Simulation summary

| Formula | Symmetry | System | Method | Remark | Result |
|---|---|---|---|---|---|
| ScBiSe3(010) slab | #11 | t_film = 5.9 Å | HSE06 | - | mean distance to the nearest neighbour 2.602 Å; distance between the film's outermost nuclei 4.547 Å; shortest distance between two atoms 2.505 Å |
| LaHfRh2(110) slab | #123 | t_film = 9.2 Å | r2SCAN | - | mean distance to the nearest neighbour 2.761 Å; distance between the film's outermost nuclei 8.007 Å; shortest distance between two atoms 2.648 Å |
| LaRhCuZn(11-20) slab | #160 | t_film = 6.4 Å | r2SCAN | - | mean distance to the nearest neighbour 2.502 Å; distance between the film's outermost nuclei 4.485 Å; shortest distance between two atoms 2.452 Å |
| Ti6CoCu | I4/mmm | (100) surface, 6.3 Å film | r2SCAN | - | mean distance to the nearest neighbour 2.549 Å; distance between the film's outermost nuclei 4.375 Å; shortest distance between two atoms 2.412 Å |
| Ti3Ga | Pmmn | (001) surface, 10.2 Å film | r2SCAN | - | mean distance to the nearest neighbour 2.719 Å; distance between the film's outermost nuclei 8.736 Å; shortest distance between two atoms 2.671 Å |
| Zr2PtGa2(100) slab | #127 | t_film = 6.5 Å | r2SCAN | - | mean distance to the nearest neighbour 2.643 Å; distance between the film's outermost nuclei 5.463 Å; shortest distance between two atoms 2.525 Å |
| CrRh3 | Pm-3m | (111) surface, 6.5 Å film | r2SCAN | - | mean distance to the nearest neighbour 2.627 Å; distance between the film's outermost nuclei 4.311 Å; shortest distance between two atoms 2.615 Å |
| Nb3VTe8 | #166 | 2D form, 2-layer-thick film | rVV10 | not the ground state | mean distance to the nearest neighbour 2.802 Å; height between the outermost atoms 10.79 Å; mean spacing of the layers 7.064 Å |
| PtNi3Al4(100) slab | #139 | t_film = 6.2 Å | r2SCAN | - | mean distance to the nearest neighbour 2.462 Å; distance between the film's outermost nuclei 4.309 Å; shortest distance between two atoms 2.364 Å |
| AuAg2In | I-4m2 | (100) surface, 6.3 Å film | r2SCAN | - | mean distance to the nearest neighbour 2.882 Å; distance between the film's outermost nuclei 4.664 Å; shortest distance between two atoms 2.833 Å |
| Ga6P5Sb | Cm | (010) surface, 11.7 Å film | HSE06 | - | mean distance to the nearest neighbour 2.325 Å; distance between the film's outermost nuclei 10.34 Å; shortest distance between two atoms 2.217 Å |
| Ti2Ta(10-11) slab | #191 | t_film = 9.1 Å | r2SCAN | - | mean distance to the nearest neighbour 2.680 Å; distance between the film's outermost nuclei 6.941 Å |
| YScFe2CGe2(010) slab | #8 | t_film = 7.7 Å | PBEsol | - | mean distance to the nearest neighbour 2.091 Å; distance between the film's outermost nuclei 6.166 Å; shortest distance between two atoms 1.730 Å |
| NiSn4 | P4/nbm | (100) surface, 12.5 Å film | PBEsol | - | mean distance to the nearest neighbour 2.580 Å; distance between the film's outermost nuclei 11.55 Å; shortest distance between two atoms 2.513 Å |
| AgAlO2 | - | (100) film, about 11 Å thick, with Cu for the outermost Ag | PBEsol | - | mean distance to the nearest neighbour 1.834 Å; height between the outermost atoms 8.686 Å; distance from a replaced site to the nearest atom of the rest of the film 1.831 Å |
| PdAu2Sn6 | C2/m | (100) surface, 5.0 Å film | r2SCAN | - | mean distance to the nearest neighbour 2.752 Å; distance between the film's outermost nuclei 4.575 Å; shortest distance between two atoms 2.690 Å |